## V8Ru4Pd3 (space group I4/mmm, no. 139)
r2SCAN meta-GGA results
heat of formation: -0.3 eV per atom

## TaCoGe(2 1 0) surface (space group Pnma, no. 62), slab: large
learned potential, on a structure that it relaxed and DFT didn't results
MLIP adsorption energy of H (MLIP-relaxed structure, no DFT relaxation): -0.95 eV
MLIP adsorption energy of N (MLIP-relaxed structure, no DFT relaxation): -0.68 eV
E_ads(H) − E_ads(N) from an MLIP (MLIP-relaxed structure, no DFT relaxation): -0.27 eV

## Sr2CoBON(0 0 1) surface (space group P4/nmm, no. 129)
r²SCAN+rVV10 results
surface formation energy: 0.7 J m⁻²

## Na3SeS2 (space group P321), (10-12) surface
r²SCAN+rVV10 results
surface formation energy: 0.5 J m⁻²

## RbNbS2 (space group P63/mmc, no. 194)
r2SCAN meta-GGA results
shear elastic modulus: 48 GPa
Young's modulus of elasticity: 118 GPa

## MgSbF5 (space group P4/n, no. 85)
r2SCAN meta-GGA results
volume: 16 Å³ per atom

## Si10C10F (space group P-3m1, no. 164)
r²SCAN+rVV10 results
ρ: 3.18 g/cc
ΔE vs. competing phases: 30 meV/atom
atomisation energy per atom: 6.48 eV per atom

## CsFeO2 (space group P213, no. 198)
DFT (PBEsol) results
shear elastic modulus: 18 GPa
Young's modulus of elasticity: 50 GPa

## W7PoO24 (space group P1, no. 1)
HSE06 hybrid DFT results
net magnetic moment μ: 0.0 μ_B/atom

## Sr6Zr2SnO10S2 (space group P-1)
r2SCAN meta-GGA results
heat of formation: -3.0 eV per atom

## KHf20HTe8 (space group P1)
r²SCAN+rVV10 results
bulk modulus K: 55 GPa

## Ac2CdO4 (space group Pbca)
HSE06 hybrid DFT results
computed E_g^dir: 3.05 eV
computed E_g^SOC: 3.05 eV

## Hf5Re3Hg3 (space group P4/mmm, no. 123)
r2SCAN meta-GGA results
ρ: 16.03 g/cc
ΔE vs. competing phases: 31 meV/atom
atomisation energy per atom: 5.36 eV per atom
DOS(E_F): 0.54 per eV per atom

## CaTb3Y12N16 (space group R3m, no. 160)
r2SCAN meta-GGA results
heat of formation: -1.9 eV per atom

## Sc2TaC2Br (space group P-6m2, no. 187)
r2SCAN meta-GGA results
proportion of the equilibrium particle surface occupied by the dominant facet type: 71 %
elongation of the Wulff polyhedron: 1
Wulff shape sphericity Ψ: 0.63
energy of formation of a 5 nm nanocrystal: -0.930 eV per atom

## Zr3Sn(0 1 0) surface (space group Cmcm, no. 63)
the study of adsorption in HSE06 (starting from r²SCAN's structures) results
hydrogen adsorption energy calculated with the HSE06 hybrid functional: -0.28 eV

## FePtSi (space group Pnma)
r2SCAN meta-GGA results
shear elastic modulus: 59 GPa
Young's modulus of elasticity: 157 GPa

## Ir6Pt2B8IBr2(0 0 1) surface (space group P-1, no. 2)
r2SCAN meta-GGA results
work function Φ: 5.6 eV

## KAc2SbTe2(01-12) surface (space group P-3m1, no. 164)
r²SCAN+rVV10 results
surface formation energy: 0.5 J m⁻²

## BiMg4Al5Te10 (space group P1, no. 1)
HSE06 hybrid DFT results
computed E_g^dir: 2.55 eV
computed E_g^SOC: 2.25 eV

## La8Ac3Cr4ThN20 (space group P4, no. 75)
r2SCAN meta-GGA results
ρ: 7.72 g/cc
ΔE vs. competing phases: -4 meV/atom
atomisation energy per atom: 5.80 eV per atom
DOS(E_F): 0.19 per eV per atom

## Mg3Ti2O7 (space group Cmc21, no. 36)
r2SCAN meta-GGA results
heat of formation: -3.1 eV per atom

## Ni2GaSb (space group Cmcm), (010) surface
RPBE results
DFT-RPBE adsorption energy E_ads of C: 3.31 eV

## Ta6RhTe (space group Cmcm, no. 63)
DFT (PBEsol) results
ρ: 14.58 g/cc
ΔE vs. competing phases: 150 meV/atom
DOS(E_F): 0.88 per eV per atom